r²SCAN+rVV10 run on Nb5Te4 [I4/m] finished: near-Fermi-level density of states (DOS, window half-width ≈ 0.2 eV) = 0.577 states/eV per atom
WC run on HfNbTe4, 2D sheet finished: near-Fermi-level density of states (DOS, window half-width ≈ 0.2 eV) = 0.530 states/eV per atom
DFT (LDA) run on LaMnO3 [Pm-3m, #221], at p = 12 GPa finished: near-Fermi-level density of states (DOS, window half-width ≈ 0.2 eV) = 0.294 states/eV per atom, spin polarization near EF = -21.13 %, maximum atom-resolved spin moment = 2.723 Bohr magnetons [measured: LaMnO3 (Pnma) at ambient pressure: ordered moment = 3.7 μB (for Mn)]
DFT (PBE) run on Ag5CuSn2 [Pm, #6], +1.6% isotropic strain within the (001) plane finished: near-Fermi-level density of states (DOS, window half-width ≈ 0.2 eV) = 0.286 states/eV per atom
DFT (PBEsol) run on N2NbTi [P4/mmm, #123] finished: near-Fermi-level density of states (DOS, window half-width ≈ 0.2 eV) = 0.464 states/eV per atom
DFT (PBEsol) run on HfSe6TiZr [P3m1, #156] (remark: doubtful) finished: near-Fermi-level density of states (DOS, window half-width ≈ 0.2 eV) = 0.468 states/eV per atom
DFT (PBEsol) run on GaInN2 [P4/mmm, #123] (remark: doubtful) finished: near-Fermi-level density of states (DOS, window half-width ≈ 0.2 eV) = 0.105 states/eV per atom
RPBE run on TaNbAl6 [P-6m2] finished: near-Fermi-level density of states (DOS, window half-width ≈ 0.2 eV) = 0.470 states/eV per atom
DFT (PBE) run on NbO6SnSr2 [P4/mmm, #123] finished: near-Fermi-level density of states (DOS, window half-width ≈ 0.2 eV) = 0.397 states/eV per atom
LDA (VWN) run on Co3PtSi4 [R3, #146] finished: near-Fermi-level density of states (DOS, window half-width ≈ 0.2 eV) = 0.437 states/eV per atom
LAK run on delta-H2Ti finished: near-Fermi-level density of states (DOS, window half-width ≈ 0.2 eV) = 0.557 states/eV per atom, mean magnitude of the group velocity on the Fermi surface = 1.956 10⁵ m/s, directionally averaged bare plasma frequency = 2.869 eV, ⟨ρλ⟩ (orientational average) = 11.28 10⁻¹⁶ Ω m²
DFT (LDA) run on TiWCr2C2 [P4mm] finished: near-Fermi-level density of states (DOS, window half-width ≈ 0.2 eV) = 0.607 states/eV per atom
DFT (PBEsol) run on Mg6SnZn [P4/mmm, #123], keeping the Mg6HgSn lattice finished: near-Fermi-level density of states (DOS, window half-width ≈ 0.2 eV) = 0.432 states/eV per atom
rSCAN run on BLaSc3 [Pm-3m, #221], keeping the Sc3LaN lattice finished: near-Fermi-level density of states (DOS, window half-width ≈ 0.2 eV) = 1.277 states/eV per atom
PBE+D3(BJ) run on CuIn [P4/mmm], started as Cmmm finished: near-Fermi-level density of states (DOS, window half-width ≈ 0.2 eV) = 0.366 states/eV per atom
vdW-DF-cx run on CoF [Fm-3m], at 10 GPa finished: near-Fermi-level density of states (DOS, window half-width ≈ 0.2 eV) = 0.867 states/eV per atom, mean magnitude of the group velocity on the Fermi surface = 1.770 10⁵ m/s, spin polarization near EF = -92.92 %, maximum atom-resolved spin moment = 2.074 Bohr magnetons
DFT (LDA) run on Pb3Si5 [Amm2], +2.4% shear strain between [001] and [010] finished: near-Fermi-level density of states (DOS, window half-width ≈ 0.2 eV) = 0.261 states/eV per atom
DFT (PBEsol) run on BePb2SrTi [P4/nmm, #129], +1.5% isotropic strain within the (001) plane (remark: doubtful) finished: near-Fermi-level density of states (DOS, window half-width ≈ 0.2 eV) = 0.743 states/eV per atom, maximum atom-resolved spin moment = 0.764 Bohr magnetons
DFT (PBE) run on Li2MnCoAs2 [P-4m2], +2.4% biaxial strain in the (001) plane, other dimensions held (remark: doubtful) finished: near-Fermi-level density of states (DOS, window half-width ≈ 0.2 eV) = 0.550 states/eV per atom, spin polarization near EF = 9.16 %, maximum atom-resolved spin moment = 2.589 Bohr magnetons, elastic strain energy = 7.060 meV per atom, average in-plane normal stress (+ tensile, − compressive) = 3.063 GPa
PBEsol+D3(BJ) run on GaSb [R-3m, #166], at p = 2 GPa finished: near-Fermi-level density of states (DOS, window half-width ≈ 0.2 eV) = 0.481 states/eV per atom, mean magnitude of the group velocity on the Fermi surface = 13.98 10⁵ m/s
optB88-vdW run on β-AlNi finished: near-Fermi-level density of states (DOS, window half-width ≈ 0.2 eV) = 0.414 states/eV per atom, mean magnitude of the group velocity on the Fermi surface = 7.444 10⁵ m/s
DFT (r2SCAN) run on LaNiSi [I4_1md, #109], -4.5% biaxial strain parallel to (001), zero out-of-plane strain finished: near-Fermi-level density of states (DOS, window half-width ≈ 0.2 eV) = 0.672 states/eV per atom, elastic strain energy = 62.00 meV per atom, average in-plane normal stress (+ tensile, − compressive) = -11.78 GPa
DFT (LDA) run on AsCd2I [P-6m2, #187], at p = 2 GPa finished: near-Fermi-level density of states (DOS, window half-width ≈ 0.2 eV) = 0.253 states/eV per atom, mean magnitude of the group velocity on the Fermi surface = 5.182 10⁵ m/s
DFT (r2SCAN) run on O2Ta, 2D sheet finished: near-Fermi-level density of states (DOS, window half-width ≈ 0.2 eV) = 0.880 states/eV per atom
DFT (PBE) run on Br6HgK2Zn [P4/mmm, #123], at p = 4.5 GPa finished: near-Fermi-level density of states (DOS, window half-width ≈ 0.2 eV) = 0.045 states/eV per atom
SCAN run on As2EuNi2 [I4/mmm, #139] (remark: doubtful) finished: near-Fermi-level density of states (DOS, window half-width ≈ 0.2 eV) = 0.865 states/eV per atom, spin polarization near EF = 48.21 %
DFT (PBEsol) run on AuCoSn8 [C222, #21] finished: near-Fermi-level density of states (DOS, window half-width ≈ 0.2 eV) = 0.413 states/eV per atom
r²SCAN+rVV10 run on WPtS4 [P2/m] finished: near-Fermi-level density of states (DOS, window half-width ≈ 0.2 eV) = 0.426 states/eV per atom
rev-vdW-DF2 run on BiClPbZn [P-6m2, #187], +2% biaxial strain parallel to (0001), zero out-of-plane strain finished: near-Fermi-level density of states (DOS, window half-width ≈ 0.2 eV) = 0.285 states/eV per atom, average in-plane normal stress (+ tensile, − compressive) = 1.421 GPa
DFT (PBE) run on Fe5Ni3Pt2 [P2/m, #10] finished: near-Fermi-level density of states (DOS, window half-width ≈ 0.2 eV) = 0.629 states/eV per atom, spin polarization near EF = -37.91 %, maximum atom-resolved spin moment = 2.676 Bohr magnetons
RPBE run on Nb2S3Te, 2D sheet finished: near-Fermi-level density of states (DOS, window half-width ≈ 0.2 eV) = 0.883 states/eV per atom
DFT (PBE) run on C4SiTa3 [P-43m, #215] finished: near-Fermi-level density of states (DOS, window half-width ≈ 0.2 eV) = 0.554 states/eV per atom